Task: estimate the r²SCAN result for the (11-26) surface plane of Zr-Nb-Co compound Zr3NbCo8 (space group R3m, rhombohedral).
Answer: surface energy per unit area 2.4 J/m2